1. Ba2ZrTiO6 in Pmm2, -2.25% biaxial strain in the (001) plane, other dimensions held: DFT (PBEsol) computed direct band gap 2.779 eV